Ca2(O2)Cl2 (C2/m), element: O, hole: whole; r2SCAN, with a whole hole; first inflection point of the O K-edge with a full core hole 531.2 eV; energy of the first absorption maximum at the oxygen K edge in the full-core-hole (FCH) approximation 531.5 eV; X-ray absorption cross section at the first maximum of the oxygen K edge in the full-core-hole approximation 3.500 Mb; position of the oxygen K-edge absorption maximum in the full core-hole (FCH) approximation 531.5 eV